DFT results

Calculations on CaMg3La2Pt4 [C222] with SevenNet-l3i5 (machine-learned potential) yield a polycrystalline shear modulus in the Voigt-Reuss-Hill approximation of 6.78 GPa, a VRH-averaged elastic modulus E of 19.72 GPa, a highest Gamma-point phonon wavenumber of the calculated cell of 300.2 cm⁻¹, a ΔE_mix vs. I4/mmm Mg2LaPt2 and I4/mmm Ca2LaPt2 of 20.43 meV/atom, a Poisson's ratio from the Hill-averaged bulk and shear moduli of 0.455 and a polycrystalline longitudinal elastic wave velocity vl of 3.073 km/s.
Calculations on a sheet of ZnPS3 [P-1] (1 layer) with HISS yield a computed minimum direct band gap of 4.924 eV.
Calculations on monoclinic C6Ge4Si3Sn3 [Cm, #8] with PET-MAD-S 1.6 (machine-learned potential) yield a transverse wave speed cT in a polycrystalline solid of 3.781 km/s and a θD^el of 504.9 K.
With r2SCAN meta-GGA, we obtain for the Li_K^0 defect in monoclinic KLiMgO2 [C2/m, #12] (30-atom cell, from the pure elements) an E_f of -0.02 eV.
Calculations on a tetragonal PbSe2Sr(110) slab [P4/mmm, #123] (15.4 Å film) with r²SCAN+SOC yield an electron affinity (EA) of 3.89 eV.
Calculations on tetragonal LaO4Pd2 [I4_1/a, #88] with r2SCAN meta-GGA yield a D(E) averaged from about 0.4 eV below to about 0.4 eV above EF of 0.539 states/eV per atom.
With HSE06+D3, we obtain for monoclinic I6Se2Sr6Te [C2/m, #12] a volume of 40.7 A^3/atom.
Calculations on the (110) surface of Sc4PdAg3 [P4/mmm] (11.8 Å film) with HSE06 hybrid DFT yield a vacuum work function of 3.54 eV.